Within PBEsol, BaCa3Sn2Bi2 (space group Fmmm) is found to have a density of states within about 0.4 eV of the Fermi energy of 0.486 states/eV per atom, a shear modulus (VRH average) of 17.95 GPa, a VRH-averaged elastic modulus E of 46.51 GPa, a highest Γ-point phonon frequency of the simulation cell of 173.0 cm^-1, a ν_VRH of 0.296 and a longitudinal acoustic velocity (polycrystalline average) of 3.154 km s⁻¹.
Within PBEsol, Sn3Si2C (space group Cm) is found to have a density of states within about 0.4 eV of the Fermi energy of 0.118 states/eV per atom and a highest Γ-point phonon frequency of the simulation cell of 781.8 cm^-1.
Within HSE06, Au4Al2Sn3BiSb2 (space group I-42m) (on the lattice of Au4In2Sn3BiSb2) is found to have a density of states within about 0.4 eV of the Fermi energy of 0.359 states/eV per atom.
Within LAK, Sn2GeSi9 (space group P3m1) is found to have a density of states within about 0.4 eV of the Fermi energy of 0.081 states/eV per atom.
CoPtNi2N (space group P4/mmm) was studied in MS0 (remark: not the ground state), where its density of states within about 0.4 eV of the Fermi energy equals 0.622 states/eV per atom, its spin polarization near the Fermi level equals -19.52 % and its largest local magnetic moment (spin contribution) equals 1.919 μ_B.
TaV2Pd2 (space group Fmmm) was studied in LDA, where its density of states within about 0.4 eV of the Fermi energy equals 0.985 states/eV per atom.
Within optB88-vdW, Li3MgLa2Pd4 (space group C222) is found to have a density of states within about 0.4 eV of the Fermi energy of 0.432 states/eV per atom.
Within rev-vdW-DF2, Ag2Cu2Al5In3 (space group Fmm2) is found to have a density of states within about 0.4 eV of the Fermi energy of 0.310 states/eV per atom.